Calculated properties

| Crystal | Case | Theory | Remark | Lower bound on log10 of the ratio of uptake rates, Ru(0001) to HfO2, at 150 °C | Upper bound on log10 of the uptake-rate ratio, Ru(0001) to HfO2, at 150 °C |
|---|---|---|---|---|---|
| bare Ru(0001) versus amorphous HfO2 with 6.7 OH per nm² | initial uptake of tetrakis(tert-butoxo)hafnium after the inhibitor bis(dimethylamino)dimethylsilane (100 Pa; a full layer wherever it stays), precursor at 10 Pa | transition-state theory on optB88-vdW//r2SCAN+rVV10 (no better than guessing on published processes) | r2SCAN+rVV10 missed its lab check on sticking probabilities; first steps on ideal surfaces, not a film's selectivity; one patch of a glass that a learned potential made; the limits are for a further step that takes 1 s or no time; this approach missed its lab check on selectivity; uptake on HfO2 is rough; uptake on Ru(0001) may be too high | -19.1 | -9.0 |